At the r²SCAN level, KRhF4 in P21/c shows a shortest Rh–F bond length of 1.96 angstrom and a shortest K–F bond length of 2.58 angstrom. According to r²SCAN + SOC, Y2(SeO4)3 in R-3c has a bandgap (r2SCAN, SOC included) of 5.12 eV.